{"formula": "NbAl3 (niobium trialuminide)", "sg": "I4/mmm", "case": "D0₂₂ structure, equibiaxial tension in (001), normal direction relaxed", "xc": "DFT-r2SCAN", "bond distance r_Nb–Al (bond with the largest elongation, ε_biaxial = 10%) [Å]": 2.981, "bond distance r_Nb–Al (bond with the largest elongation, ε_biaxial = 12%) [Å]": 3.035, "bond distance r_Nb–Al (bond with the largest elongation, ε_biaxial = 14%) [Å]": 3.089, "bond distance r_Nb–Al (bond with the largest elongation, ε_biaxial = 16%) [Å]": 3.143}